Computed values

Formula, Case, Theory, Remark, Result
an O vacancy with added 2 H near the interface of SiO2 on Si(001) (model 3), 1.8 Å into the amorphous SiO2 from interface 1, TASK, one site in one model; one charge is only metastable; the passivant doesn't stay bonded at the defect; its depth differs with its charge; the same calculation in HSE06 missed its lab check, defect level (+2/0) above EV of silicon -1.83 eV; defect level (+1/0) above EV of silicon -3.93 eV
O vacancy near the interface of HfO2/SiO2 on Si(001) (model 2), "in amorphous HfO₂, 0.3 Å away from interface 3, which is the second interface between SiO₂ and HfO₂, with 3 bonds to Hf", DFT-r2SCAN, one site in one model; one charge is only metastable; the glass itself may hold the carrier; the defect moves or rebonds away from this site; not converged with the cell's size; a lower structure may be missing; the same calculation in HSE06 missed its lab check, defect level (+2/0) above EV of silicon 1.66 eV